Simulation summary

ZrZn [Pm-3m] by r²SCAN → density 7.09 g/cm³, energy above competing phases -37 meV/atom, cohesive energy 3.90 eV/atom, states at Fermi level 0.16 per eV per atom
RhCu4Zn2 [R-3m] by r²SCAN → density 9.40 g/cm³, energy above competing phases 31 meV/atom, cohesive energy 3.57 eV/atom, states at Fermi level 0.28 per eV per atom
TlSe-type KInS2 [I4/mcm] by r²SCAN → density 3.53 g/cm³, energy above competing phases 25 meV/atom, cohesive energy 3.43 eV/atom
V2CoB6 [P6/mmm], no spin by r²SCAN → density 5.43 g/cm³, cohesive energy 6.13 eV/atom, states at Fermi level 0.56 per eV per atom
CaMoF6 [Fm-3m] by r2SCAN+U → density 2.78 g/cm³, energy above competing phases -32 meV/atom
(NO2)OsF6 [Cmmm] by r2SCAN+rVV10 → density 4.61 g/cm³, energy above competing phases -67 meV/atom, cohesive energy 3.93 eV/atom
WMnP [Pnma] by r²SCAN → density 11.87 g/cm³, energy above competing phases 107 meV/atom, cohesive energy 5.17 eV/atom, states at Fermi level 0.42 per eV per atom
EuIrSnGe [Cmc2_1] by r²SCAN → density 10.19 g/cm³, energy above competing phases 74 meV/atom, cohesive energy 4.75 eV/atom, states at Fermi level 0.54 per eV per atom